{"formula": "rhombohedral Sc5Ga2N7", "sg": "R-3m", "case": "in the Sc5In2N7 lattice", "xc": "DFT-PBE", "mean nearest-neighbor separation [Å]": 2.279, "mean bond length between the Ga site and its 6 nearest neighbours [Å]": 2.251}
{"formula": "monoclinic SnSi3C2Ge2", "sg": "Cm", "case": "+1% biaxial (010) strain at constant perpendicular cell length", "xc": "DFT-PBE", "mean nearest-neighbor separation [Å]": 2.099, "minimum distance from Ge to its nearest neighbors [Å]": 2.516, "distance from Ge to its farthest first-shell neighbor [Å]": 3.057}
{"formula": "tetragonal CuIn3", "sg": "I4/mmm", "case": "in the AgIn3 lattice", "xc": "DFT-PBEsol", "mean nearest-neighbor separation [Å]": 3.161, "mean bond length between the Cu site and its 12 nearest neighbours [Å]": 3.161}
{"formula": "orthorhombic W2MoC2Si", "sg": "Amm2", "case": "+2.25% [001]/[010] shear strain", "xc": "DFT-PBE", "mean nearest-neighbor separation [Å]": 2.256, "minimum distance from W to its nearest neighbors [Å]": 2.188, "distance from W to its farthest first-shell neighbor [Å]": 2.218}
{"formula": "tetragonal SrNbO3", "sg": "I4/mcm", "case": "in the SrRuO3 lattice", "xc": "DFT-PBE", "mean nearest-neighbor separation [Å]": 2.117, "mean bond length between the Nb site and its 6 nearest neighbours [Å]": 1.999}
{"formula": "trigonal Te", "sg": "P3121", "xc": "PBE+D3(BJ)", "remark": "doubtful", "mean nearest-neighbor separation [Å]": 2.935, "minimum distance from Te to its nearest neighbors [Å]": 2.935, "distance from Te to its farthest first-shell neighbor [Å]": 2.935}
{"formula": "tetragonal FeF2", "sg": "P42/mnm", "case": "ε = +2% along [110], all other strain components zero", "xc": "DFT-PBEsol", "remark": "not the ground state", "mean nearest-neighbor separation [Å]": 2.037, "minimum distance from Fe to its nearest neighbors [Å]": 2.018, "distance from Fe to its farthest first-shell neighbor [Å]": 2.093}
{"formula": "Mo2SeTe3", "case": "two-dimensional structure, in-plane ε_xx = ε_yy = +3%", "xc": "PBE+D3(BJ)", "mean nearest-neighbor separation [Å]": 2.671, "out-of-plane distance between the outermost atoms [Å]": 10.13, "minimum distance from Te to its nearest neighbors [Å]": 2.691, "distance from Te to its farthest first-shell neighbor [Å]": 2.872}
{"formula": "SnSiGe2", "sg": "R3m", "case": "+1.6% uniaxial strain along [0001], other dimensions held", "xc": "DFT-PBE", "mean nearest-neighbor separation [Å]": 2.505, "minimum distance from Ge to its nearest neighbors [Å]": 2.436, "distance from Ge to its farthest first-shell neighbor [Å]": 2.719}
{"formula": "trigonal Ge2BiGaTe5", "sg": "P3m1", "case": "uniaxial strain ∥ [1-100]: +1%", "xc": "r2SCAN+rVV10", "remark": "doubtful: the cells may differ in a second way, such as a distortion that only some of them made, so their differences needn't come from the stated change", "mean nearest-neighbor separation [Å]": 2.839, "minimum distance from Ga to its nearest neighbors [Å]": 2.720, "distance from Ga to its farthest first-shell neighbor [Å]": 3.533, "mean lateral strain ε_lat [%]": -0.140}
{"formula": "W2Mo2Se3Te5", "sg": "Pm", "case": "+1.5% uniaxial strain along [010], other dimensions held", "xc": "PBE+D3(BJ)", "mean nearest-neighbor separation [Å]": 2.661, "minimum distance from Se to its nearest neighbors [Å]": 2.535, "distance from Se to its farthest first-shell neighbor [Å]": 2.674}
{"formula": "tetragonal Ag3Al", "sg": "I4/mmm", "case": "in the Hg3Al lattice", "xc": "DFT-PBEsol", "mean nearest-neighbor separation [Å]": 2.990, "mean bond length between the Ag site and its 12 nearest neighbours [Å]": 3.152}
{"formula": "monoclinic Ge5Si9", "sg": "C2", "case": "+1.6% biaxial (001) strain at constant perpendicular cell length", "xc": "DFT-PBE", "mean nearest-neighbor separation [Å]": 2.419, "minimum distance from Si to its nearest neighbors [Å]": 2.393, "distance from Si to its farthest first-shell neighbor [Å]": 2.466}
{"formula": "NbMoN2", "sg": "P3m1", "case": "on the lattice of HfMoN2", "xc": "DFT-PBEsol", "mean nearest-neighbor separation [Å]": 2.212, "mean bond length between the Nb site and its 6 nearest neighbours [Å]": 2.239}
{"formula": "Zr3Cl4F2", "case": "two-dimensional structure, uniaxial ΔL/L_0 = +1.5% along the in-plane direction orthogonal to a shortest lattice vector", "xc": "DFT-PBEsol", "mean nearest-neighbor separation [Å]": 2.388, "out-of-plane distance between the outermost atoms [Å]": 3.549, "minimum distance from Cl to its nearest neighbors [Å]": 2.571, "distance from Cl to its farthest first-shell neighbor [Å]": 2.592, "transverse in-plane strain ε_trans [%]": -0.294}
{"formula": "β-quartz SiO2", "case": "+2% biaxial (10-10) strain at constant perpendicular cell length", "xc": "DFT (r2SCAN)", "mean nearest-neighbor separation [Å]": 1.624, "minimum distance from O to its nearest neighbors [Å]": 1.623, "distance from O to its farthest first-shell neighbor [Å]": 1.627}